Calculations on the aqueous cleavage of the B-N bond of B(NH2)(OH)-NHB(NH2)2 (a cluster model of boron nitride) by water (3 further explicit waters, in pure water, associative path) with DLPNO-CCSD(T)/CBS//B3LYP-D4 plus ωB97M-V/SMD solvation (remark: this method missed its lab check) yield a G(INT4, adduct) − G(separated reactants) at 25 °C of 31.4 kJ mol⁻¹, a relative free energy ΔG of the B–N bond-breaking transition state TS5 at 25 °C (separated reactants taken as zero) of 48.1 kJ mol⁻¹ and a Gibbs free energy of the product complex relative to the separated reactants at 25 °C of -1.2 kJ mol⁻¹.